| Formula | Symmetry | Method | Result |
|---|---|---|---|
| Pb2Tl | P6/mmm | r²SCAN | mean density of states in a window of roughly ±0.2 eV centred on EF 0.486 states/eV per atom |
| CuAl2 | P4/mmm | WC | mean density of states in a window of roughly ±0.2 eV centred on EF 0.296 states/eV per atom; average electron speed at the Fermi level 10.20 10⁵ m/s |